| Compound | Symmetry | Theory | Remark | Energy of mixing from NaBaNb2O6 and LiBaNb2O6 in the P4/mmm structure [meV/atom] |
|---|---|---|---|---|
| ordered Na0.5Li0.5BaNb2O6 | I4/mmm | MS0 | doubtful: the cell and its end members may not have kept one structure | -0.158 |